First-principles data

- Cl at the (10$\bar{1}$1)[1$\bar{2}$10] symmetric tilt grain boundary in hcp Ru, substitutional at Ru site, 2.53 solute atoms/nm²: r2SCAN meta-GGA shortest Cl-Ru distance 2.32 Å, Bader charge of the Cl solute -0.52 e, expansion normal to the boundary, relative to the clean one 0.02 Å